First-principles data

r²SCAN predicts that MnSiN$_{2}$ (manganese silicon nitride) (Pna2$_{1}$) has an electron effective mass of 2.65 mₑ.
DFT-LDA predicts that SnGe$_{3}$Si$_{2}$N$_{8}$ (Pm) (ε$_{biax}$ = +1.5% in the (001) plane) has an electron effective mass of 0.32 mₑ.
r²SCAN gives cubic perovskite caesium cadmium fluoride (Pm$\bar{3}$m) (ε$_{biax}$ = +1% in the (001) plane) an electron effective mass of 0.42 mₑ.
GGA-PBEsol predicts that 19H-carborundum (P3m1) (ε_[0001] = +4.5%, uniaxial) has an electron effective mass of 0.41 mₑ. When unstrained SiC (alpha, wurtzite, P63mc) is measured, the electron mass is 0.6 m_e (300 K).
rSCAN predicts that La$_{5}$AlO$_{9}$ (R3) has an electron effective mass of 3.21 mₑ.
r²SCAN+D3(BJ) gives Sn$_{2}$GeSiO$_{8}$ (P2/m) (ε$_{biax}$ = +2.25% in the (001) plane) an electron effective mass of 0.22 mₑ.
GGA-PBEsol gives CdMnZnS$_{3}$ (Imm2) (ε$_{biax}$ = -1.5% in the (001) plane) an electron effective mass of 0.35 mₑ.
DFT-LDA predicts that PbMgSeTe (P3m1) (at a pressure of 3 GPa) has an electron effective mass of 0.34 mₑ.